At the DFT-PBEsol level, Sb2AsTe [R-3m, #166] (remark: without LO-TO splitting) shows a highest Γ-point phonon frequency of 141 1/cm.
According to SevenNet-l3i5 (machine-learned potential), Sc6SnGeTe4 [C2/m, #12] (remark: without LO-TO splitting) has a highest Γ-point phonon frequency of 213 1/cm.
According to EAM (force field), Zr3Ni2Cu [P4/mmm, #123] (remark: without LO-TO splitting) has a highest Γ-point phonon frequency of 228 1/cm.
According to DFT-PBEsol, Ti6Ga2O [Fm-3m, #225] (remark: without LO-TO splitting) has a highest Γ-point phonon frequency of 517 1/cm.
According to DFT-PBEsol, YAuPd4 [F-43m, #216] (remark: without LO-TO splitting) has a highest Γ-point phonon frequency of 312 1/cm.
At the DFT-PBEsol level, Pt2PbGe2 [P6_3/mmc, #194] (remark: without LO-TO splitting) shows a highest Γ-point phonon frequency of 197 1/cm.
At the DFT-PBEsol level, Ba2Ag2S2Se [C2/m, #12] (remark: without LO-TO splitting) shows a highest Γ-point phonon frequency of 249 1/cm.
At the SevenNet-l3i5 (machine-learned potential) level, Ba2HfGeO6 [P4/mmm] (remark: without LO-TO splitting) shows a highest Γ-point phonon frequency of 638 1/cm.
According to DFT-PBEsol, Li3GaN2 [Ia-3, #206] (remark: without LO-TO splitting) has a highest Γ-point phonon frequency of 740 1/cm.
At the GFN1-xTB (tight binding) level, In7P5Sb2 [R3m] (remark: without LO-TO splitting) shows a highest Γ-point phonon frequency of 337 1/cm.
At the PET-MAD-S 1.6 (machine-learned potential) level, Au2TlInS4 [P222_1, #17] (remark: without LO-TO splitting) shows a highest Γ-point phonon frequency of 341 1/cm.
At the DFT-PBEsol level, MgCd3Se3Te [Amm2, #38] (remark: without LO-TO splitting) shows a highest Γ-point phonon frequency of 256 1/cm.
According to MACE-MPA-0 (machine-learned potential), PbSi4O9 [C2, #5] (remark: without LO-TO splitting) has a highest Γ-point phonon frequency of 1010 1/cm.
According to SevenNet-0 (machine-learned potential), Ba4Ge3O10 [I4/mmm, #139] (remark: without LO-TO splitting) has a highest Γ-point phonon frequency of 503 1/cm.
According to DFT-PBEsol, SnSiO3 [P2/c] (remark: without LO-TO splitting) has a highest Γ-point phonon frequency of 1123 1/cm.
According to rev-vdW-DF2, RhTeBr [P3m1, #156] (remark: without LO-TO splitting) has a highest Γ-point phonon frequency of 239 1/cm.